First-principles data

r2SCAN predicts that rutile VO₂ (under 5 GPa) has a lowest zone-centre optic mode frequency (negative when imaginary) of -277.5 cm^-1.

PET-OMAD-S (machine-learned potential) predicts that In₂Au₂Ba in No. 139 has an elastic constant C44 of 22.90 GPa, a ν_VRH of 0.376, a v_L (polycrystal) of 2.872 km s⁻¹, a speed of sound (shear waves, polycrystal) of 1.279 km s⁻¹ and a Debye temperature Θ_D from the average sound velocity of 146.0 K.

rev-vdW-DF2 predicts that PbFCl-type LaSeF in No. 129 has a formation energy per atom of -3.1 eV/atom.

PBEsol+DMFT gives Sn₂NiAuPd in No. 156 a largest long-lived d-shell local moment in the paramagnetic state of 0.074 μ_B, a max. instantaneous d moment of 0.957 μ_B and a quasiparticle mass enhancement of 1.175.

LDA predicts that Cd₂Mg₄Te₅Se in No. 1 has a directionally averaged hole effective mass (harmonic mean) of 0.336 m₀ and an alloy formation enthalpy from the Cc parent compounds Mg₂CdTe₃ and Mg₂CdSe₃ of 10.41 meV/atom.

PBEsol gives Cu₂LaMgGe₂ in No. 164 (fixed MgLaPd₂Ge₂ cell) a (ρλ)_c of 13.14 10⁻¹⁶ Ω m².

SevenNet-0 (machine-learned potential) gives Au₂HfMg in No. 225 (remark: without LO-TO splitting) a highest optical phonon frequency at Γ of 195 cm^-1.

LDA predicts that TiPtSi in P63mc has an average DOS within approximately ±0.2 eV of the Fermi level of 0.334 states/eV per atom, a G_VRH of 75.59 GPa, a Hill-averaged Young's modulus of 199.6 GPa, an E − E(Pnma) of 91.66 meV/atom, a ν_VRH of 0.320 and a v_L (polycrystal) of 5.296 km s⁻¹.

r2SCAN predicts that Al₃AuPd₂ in No. 123 has a ρ(300 K) of 9 micro-ohm cm.

HSE06 gives SnZrHfC in No. 187 an average volume per atom of 18 Å³/atom.

HSE06 predicts that W₈TaZr in No. 2 has a lowest zone-centre optic mode frequency (negative when imaginary) of 133.6 cm^-1.

HISS predicts that GaPt₂TiCa in No. 119 has a bulk elastic modulus of 120 GPa.